First-principles data

| formula | system | functional | remark | result |
|---|---|---|---|---|
| hydroxylated α-cristobalite SiO<sub>2</sub>(101) (single silanols, 4.9 OH/nm²) | Al atom (bonded to 3 O, and to O of the surface) of intact adsorbed Al(OEt)3, adsorbate coverage of 0.61 per nm² | HSE06 ΔSCF on r2SCAN+rVV10 geometries | not checked against measurements | core-level Al 2p3/2 binding-energy shift (relative to Al bonded to 3 O in gaseous Al(OEt)3) -0.45 eV |
| bare amorphous Al2O3 | surface Al atom (bonded to 3 O, and to C of the adsorbate; 0.1 Å below the adsorbate-free surface's top heavy atom) beside intact adsorbed GaMe3, coverage 0.90 per nm² | r2SCAN ΔSCF on r2SCAN+rVV10 geometries | its lab check passed, but had no case like this; one small patch, and a learned potential made the glass; partly dissociated, with a bond stretched by over 18%; at best metastable, as a reacted form is lower | Al 2p3/2 BE shift from the substrate signal -0.75 eV; initial-state contribution to the Al 2p3/2 core-level shift relative to the substrate peak -0.85 eV; final-state contribution to the Al 2p3/2 core-level shift relative to the substrate peak 0.10 eV |